Computed values

compound	symmetry	system	theory	remark	result
rhombohedral Mg2ScNbO6	R3, rhombohedral	Cl substituting for O (Cl_O) (site 1 of 2), site fraction 1/24	DFT-PBEsol	-	net μ_spin per cell 1 μ_B; highest spin magnetic moment among all atomic sites 0.394 μ_B
tetragonal Fe3Ir	P4/mmm, tetragonal	neutral H at an interstitial site (H_i), cell size N_atoms = 32	DFT-PBEsol	-	displacement d_max of the most displaced host atom 0.068 Å
monoclinic ordered In0.4Al0.6P0.4As0.6	C2, monoclinic	-	DFT-HSE06	-	a-axis length 12.82 Å; b 5.761 Å; c-axis length 9.093 Å; density 4.162 g/cm^3; mean NN distance 2.445 Å; conventional unit-cell parameter β 134.8 deg
orthorhombic V5Co	Cmmm, orthorhombic	(010) slab, 12.2 Å thick film	DFT-HSE06	-	workfunction 4.95 eV
rhombohedral SbP	R3m, rhombohedral	freestanding sheet, 2 layers thick	r2SCAN+D3(BJ)	-	energy of cleavage 0.68 J m-2
monoclinic Zn6S5Se	C2, monoclinic	neutral Se on the S site (Se_S) (site 3 of 3), relative to the pure elements, supercell of 36 atoms	SevenNet-0+D3(BJ) (machine-learned potential)	-	formation enthalpy 0.43 eV
hexagonal Y3Sc3RhSi2	P-62m, hexagonal	-	r2SCAN+rVV10	doubtful: it includes the strain energy of another functional's geometry	formation energy per atom -0.73 eV/atom
Ba2AgSi	R3m	-	MACE-MPA-0 (machine-learned potential)	-	volume 41.0 Å³/atom